Computed values

| Formula | Symmetry | System | Method | Remark | Result |
|---|---|---|---|---|---|
| HfZr₂Pt₄Bi₄ | #40 | - | r²SCAN | doubtful | hole effective mass (harmonic mean over directions) 0.371 m₀ |
| TlInCdGeTe4 | I222 | - | r²SCAN | - | hole effective mass (harmonic mean over directions) 0.482 m₀ |
| SrWO₄ | #13 | +3% [001] uniaxial strain | GGA-PBEsol | - | hole effective mass (harmonic mean over directions) 1.919 m₀; E_strain 4.794 meV atom⁻¹; uniaxial stress (tension positive) 3.392 GPa |
| Li₂PbF₆ | #146 | - | TASK | doubtful | hole effective mass (harmonic mean over directions) 6.350 m₀ |
| BeCu2SiS4 | Ama2 | - | LDA | - | hole effective mass (harmonic mean over directions) 0.564 m₀; energy relative to the I4̄2m ordering -0.903 meV atom⁻¹ |
| KTlI₂ | #166 | - | vdW-DF-cx | - | hole effective mass (harmonic mean over directions) 0.993 m₀ |
| Au2GaAsSe4 | I-4 | - | r²SCAN | doubtful: two programs disagree under PBEsol | hole effective mass (harmonic mean over directions) 1.087 m₀ |
| YScGaN₃ | #44 | at 5 GPa | LAK | - | hole effective mass (harmonic mean over directions) 0.513 m₀ |